formula  space group  system  theory  remark  E$_{f}$ [eV]
In$_{3}$Al$_{2}$NP$_{4}$  Cm  $\mathrm{V_{Al}}^{0}$ center (next to 1 N), 30 atoms per supercell, pure elements as reference  BLYP+D3  doubtful: it includes the strain energy of another functional's geometry  3.45
Ca$_{2}$Ir$_{4}$ZnGa$_{3}$  P$\bar{4}$m2  $\mathrm{V_{Ga}}^{0}$ center (4-fold site), 30 atoms per supercell, pure elements as reference  DFT (r2SCAN)  doubtful: it includes the strain energy of another functional's geometry  3.06
In$_{4}$AsSb$_{3}$  I$\bar{4}$2m  $\mathrm{V_{As}}^{0}$ center, 32 atoms per supercell, pure elements as reference  hybrid DFT (HSE06)  doubtful: it includes the strain energy of another functional's geometry  2.95
Ir$_{3}$B$_{2}$  Fdd2  $\mathrm{N_{i}}^{0}$ center, B-rich environment, 30 atoms per supercell  rVV10  doubtful: it includes the strain energy of another functional's geometry  3.51
Ca$_{3}$TaN$_{3}$  Cmcm  $\mathrm{Ar_{i}}^{0}$ center, 28 atoms per supercell, pure elements as reference  hybrid DFT (HSE06)  doubtful: it includes the strain energy of another functional's geometry  4.85
Tl2PtCl5Br  No. 107  neutral Pt monovacancy (V_Pt), 36-atom cell, from the pure elements  GAM  doubtful: it includes the strain energy of another functional's geometry  3.19
SnGe2Si7  Imm2  neutral Ge vacancy (next to 2 Si and 2 Sn), 50-atom cell, from the pure elements  r2SCAN+SOC  doubtful: it includes the strain energy of another functional's geometry  1.95
Ba4Mg2RhCu  P-6m2  neutral Cu vacancy, 32-atom cell, from the pure elements  DFT (r2SCAN)  doubtful  0.43
Fe$_{6}$Al$_{2}$B  P$\bar{6}$2m  $\mathrm{N_{i}}^{0}$ center, 27 atoms per supercell, pure elements as reference  vdW-DF2  doubtful: it includes the strain energy of another functional's geometry  1.21
CaAlF$_{6}$  Fm$\bar{3}$m  $\mathrm{V_{F}}^{0}$ center, 32 atoms per supercell, pure elements as reference  DFT (PBEsol)  -  0.20
tavorite-type LiCoSO$_{4}$F  -  $\mathrm{H_{i}}^{0}$ center, 32 atoms per supercell, pure elements as reference  DFT (r2SCAN)  -  1.35
TaNb$_{2}$WP$_{4}$  Pmm2  $\mathrm{V_{P}}^{0}$ center (next to 2 Nb and 4 W), 32 atoms per supercell, pure elements as reference  DFT (r2SCAN)  -  3.78
CsSiTe$_{3}$  Cc  $\mathrm{V_{Si}}^{0}$ center (site 1 of 2), 40 atoms per supercell, pure elements as reference  hybrid DFT (HSE06)  doubtful: it includes the strain energy of another functional's geometry  1.27
Zr$_{2}$PdAu  P4/mmm  $\mathrm{Au_{Pd}}^{0}$ center, 32 atoms per supercell, pure elements as reference  DFT (r2SCAN)  -  0.17
Pb$_{2}$CdSnS$_{4}$  Pmm2  $\mathrm{Sn_{Pb}}^{0}$ center (site 1 of 2), 32 atoms per supercell, pure elements as reference  AM05  doubtful: it includes the strain energy of another functional's geometry  0.24
Ti2Sn3SSe9  P1  neutral S-on-Se antisite (site 8 of 9), 30-atom cell, from the pure elements  PET-MAD-S 1.6 (machine-learned potential)  doubtful: it includes the strain energy of another functional's geometry  -0.24